Computed values

Task: estimate the r2SCAN+rVV10 result for BiTe (P-3m1).
Answer: Im ε_inter at ħω = 3 eV 16 and Im ε_inter at ħω = 5 eV 2.2

Task: estimate the DFT (r2SCAN) result for the La-Ni-Sn compound LaNi4Sn2 (I4/mcm).
Answer: Im ε_inter at ħω = 3 eV 12 and Im ε_inter at ħω = 5 eV 8.5

Q: What does DFT (r2SCAN) give for CuSnO(AsO4) (C2/c)?
A: The Im ε_inter at ħω = 0.5 eV is 4.5, the Im ε_inter at ħω = 0.75 eV is 3.7, the Im ε_inter at ħω = 1 eV is 2.6, the Im ε_inter at ħω = 1.25 eV is 1.8, the Im ε_inter at ħω = 1.5 eV is 1.4 and the Im ε_inter at ħω = 2 eV is 1.0.

Q: What does DFT (r2SCAN) give for the Sm-Ga compound Sm5Ga3 (P4/ncc)?
A: The Im ε_inter at ħω = 0.5 eV is 50, the Im ε_inter at ħω = 0.75 eV is 44, the Im ε_inter at ħω = 1 eV is 43, the Im ε_inter at ħω = 1.25 eV is 35, the Im ε_inter at ħω = 1.5 eV is 26 and the Im ε_inter at ħω = 2 eV is 13.

Q: What does r2SCAN+rVV10 give for SbAs3 (R-3m)?
A: The Im ε_inter at ħω = 0.5 eV is 42, the Im ε_inter at ħω = 0.75 eV is 38, the Im ε_inter at ħω = 1 eV is 32, the Im ε_inter at ħω = 1.25 eV is 31, the Im ε_inter at ħω = 1.5 eV is 30 and the Im ε_inter at ħω = 2 eV is 24.

Task: estimate the DFT (r2SCAN) result for the Ba-Ag-Ga compound BaAg3Ga2 (Cmcm).
Answer: Im ε_inter at ħω = 0.5 eV 71, Im ε_inter at ħω = 0.75 eV 50, Im ε_inter at ħω = 1 eV 38, Im ε_inter at ħω = 1.25 eV 31, Im ε_inter at ħω = 1.5 eV 26 and Im ε_inter at ħω = 2 eV 15

Q: What does DFT (r2SCAN) give for Y2Pt2Zn (Immm)?
A: The Im ε_inter at ħω = 0.5 eV is 28, the Im ε_inter at ħω = 0.75 eV is 37, the Im ε_inter at ħω = 1 eV is 41, the Im ε_inter at ħω = 1.25 eV is 26, the Im ε_inter at ħω = 1.5 eV is 20 and the Im ε_inter at ħω = 2 eV is 14.

Q: What does DFT (r2SCAN) give for La3Ag4Sn2Ge2 (Immm)?
A: The Im ε_inter at ħω = 3 eV is 16 and the Im ε_inter at ħω = 5 eV is 7.4.

Q: What does r2SCAN+rVV10 give for Ni3CoSe8 (nickel cobalt selenide) (C2/m)?
A: The Im ε_inter at ħω = 0.5 eV is 41, the Im ε_inter at ħω = 0.75 eV is 34, the Im ε_inter at ħω = 1 eV is 29, the Im ε_inter at ħω = 1.25 eV is 30, the Im ε_inter at ħω = 1.5 eV is 30 and the Im ε_inter at ħω = 2 eV is 22.

Q: What does DFT (r2SCAN) give for the La-Ir-Ga compound La3Ir3Ga2 (Cmcm)?
A: The Im ε_inter at ħω = 0.5 eV is 89, the Im ε_inter at ħω = 0.75 eV is 57, the Im ε_inter at ħω = 1 eV is 47, the Im ε_inter at ħω = 1.25 eV is 30, the Im ε_inter at ħω = 1.5 eV is 21 and the Im ε_inter at ħω = 2 eV is 19.

Task: estimate the DFT (r2SCAN) result for SrMg5Ge3 (strontium magnesium germanide) (Cmcm).
Answer: Im ε_inter at ħω = 0.5 eV 0.20, Im ε_inter at ħω = 0.75 eV 0.70, Im ε_inter at ħω = 1 eV 1.4, Im ε_inter at ħω = 1.25 eV 5.5, Im ε_inter at ħω = 1.5 eV 12 and Im ε_inter at ħω = 2 eV 25

Q: What does DFT (r2SCAN) give for the La-Ir-Cu-In compound La3Ir2CuIn3 (P-62m)?
A: The Im ε_inter at ħω = 3 eV is 15 and the Im ε_inter at ħω = 5 eV is 7.7.